DFT results

According to PET-OMAD-S (machine-learned potential), a substitutional cadmium impurity at the magnesium site in C15 Mg2La (on 1 of 16 sublattice sites) has a substitutional energy of -0.57 eV.
At the LAK level, a substitutional chlorine impurity at the oxygen site (next to 2 P) in ZrP2O7 (space group Pa-3) (on 1 of 28 sublattice sites) (remark: doubtful: it includes the strain energy of another functional's geometry) shows a substitutional energy of 5.56 eV.
According to DFT (r2SCAN), a substitutional gallium impurity at the rhenium site in HgReO3 (space group Pm-3m) (on 1 of 8 sublattice sites) (remark: doubtful) has a substitutional energy of -1.07 eV.
According to SevenNet-0+D3(BJ) (machine-learned potential), a substitutional bismuth impurity at the selenium site (site 2 of 4) in Cd2SSe (space group Pm) (on 1 of 8 sublattice sites) has a substitutional energy of 1.75 eV.
At the DFT (PBE) level, a substitutional manganese impurity at the tin site in SnGe (space group P3m1) (on 1 of 18 sublattice sites) (remark: doubtful) shows a substitutional energy of 1.35 eV.
According to DFT (PBE), a substitutional phosphorus impurity at the silicon site (site 4 of 4) in SiSn (space group P1) (on 1 of 16 sublattice sites) (remark: doubtful: it includes the strain energy of another functional's geometry) has a substitutional energy of 0.18 eV.
According to DFT (r2SCAN), Mo substituting for Ta in Li2TaSbO6 (space group R3) (1 in 4) has a substitutional energy of 4.29 eV.
According to DFT (PBE), a substitutional copper impurity at the zinc site in spinel ZnGa2O4 (space group Fd-3m) (on 1 of 4 sublattice sites) (remark: doubtful: it includes the strain energy of another functional's geometry) has a substitutional energy of 2.60 eV.
According to SevenNet-0 (machine-learned potential), H substituting for O in RuO2 (space group Pa-3) (1 in 16) has a substitutional energy of 2.71 eV.
At the MACE-MPA-0 (machine-learned potential) level, a substitutional chlorine impurity at the tellurium site (site 1 of 3) in Pt4Se5Te3 (space group P3m1) (on 1 of 9 sublattice sites) (remark: doubtful: it includes the strain energy of another functional's geometry) shows a substitutional energy of 0.30 eV.
At the MACE-MPA-0 (machine-learned potential) level, a substitutional antimony impurity at the tellurium site in Sn2S3Te (space group P3m1) (on 1 of 4 sublattice sites) (remark: doubtful: it includes the strain energy of another functional's geometry) shows a substitutional energy of 0.66 eV.
At the DFT-LDA level, Al substituting for Si in MnP-type NiSi (space group Pnma) (1 in 16) (remark: doubtful: it includes the strain energy of another functional's geometry) shows a substitutional energy of 0.03 eV.